{"formula": "lutetium and tantalum co-doped o-HfO2 (Pbcn), dopant contents 6.25% Lu and 6.25% Ta of cation sites", "case": "zero stress, one Hf28Lu2Ta2O64 special quasirandom structure (SQS)", "xc": "r2SCAN+rVV10", "effective coordination number of O": 2.9, "mean bond length of O [Å]": 2.077}
{"formula": "diamond (carbon)", "case": "vanadium substitutional, most stable configuration of each charge state", "xc": "r2SCAN", "relaxation volume (charge -1, Fermi level at the valence band top) [Å³]": 11.4, "relaxation volume (charge -1, Fermi level at the conduction band bottom) [Å³]": 10.6, "slope of the formation energy with tensile biaxial strain in the (001) plane (charge -1, Fermi level at the valence band top) [meV/%]": -575, "slope of the formation energy with tensile strain under uniaxial stress along [110] (charge -1, Fermi level at the valence band top) [meV/%]": -284}